{"formula": "Ni3Si on a Si (111) substrate, with interfacial Sn", "xc": "r²SCAN with HSE06 band edges", "remark": "this method failed its lab check", "electron barrier [eV]": 0.55, "hole barrier [eV]": 0.56}
{"formula": "ZrCr2 on a BP (001) substrate", "xc": "r²SCAN with HSE06 band edges", "remark": "this method failed its lab check", "electron barrier [eV]": 0.90, "hole barrier [eV]": 1.04}
{"formula": "P4/mbm Ta3B2 (111)/Pm-3m CsCl (110) junction", "xc": "r²SCAN+rVV10", "shortest distance across [Å]": 2.60, "interface dipole [eV]": 3.83}
{"formula": "P213 RhSi (100)/P63/mmc Pt2B (0001) junction", "xc": "r²SCAN+rVV10", "work of separation [J/m²]": 3.23, "shortest distance across [Å]": 2.32, "contact potential [eV]": -0.87}
{"formula": "Fm-3m HoTe (100)/F-43m InP (110)", "xc": "r²SCAN+rVV10 with HSE06 band edges", "remark": "this method failed a lab check: a barrier's change between two metals on one substrate; 4f levels left out", "electron barrier [eV]": 0.35, "hole barrier [eV]": 1.03}
{"formula": "Pm-3n Nb3Au(100) on Cmc21 MoP2(010)", "xc": "r²SCAN+rVV10", "work of separation [J/m²]": 3.46, "shortest distance across [Å]": 2.36, "contact potential [eV]": -1.10}
{"formula": "amorphous Y0.9La0.1O1.5 on Si3Ge", "xc": "dielectric-dependent PBE0", "remark": "a learned potential made the glass; this method failed its lab check", "calculated insulator gap [eV]": 5.562}
{"formula": "P63/mmc Dy (0001)/Pnma SnS (100) junction", "xc": "r²SCAN+rVV10", "remark": "this method failed a lab check: work of separation", "work of separation [J/m²]": 2.41}